{"formula": "Si(111), with one H on each top Si atom", "case": "etch step (*Si)SiF3 + HF(g) → *SiH + SiF4(g) (HF breaking the last Si-Si back bond), 1.15 nm² cell", "xc": "transition-state theory on ωB97M-V//r2SCAN+rVV10 with a CCSD(T) cluster correction", "remark": "r2SCAN+rVV10 missed its lab check on barriers", "log10 of the reaction rate per free site (s⁻¹) from the gas at 1 Torr and 25 °C": -23.2, "log10 of the reaction rate per free site (s⁻¹) from the gas at 1 Torr and 250 °C": -12.2, "log10 of the reaction rate per free site (s⁻¹) from the gas at 1 Torr and 600 °C": -6.2, "log10 k (k in s⁻¹) at 25 °C, starting from the adsorbed state": -16.9, "log10 k (k in s⁻¹) at 250 °C, starting from the adsorbed state": -4.8}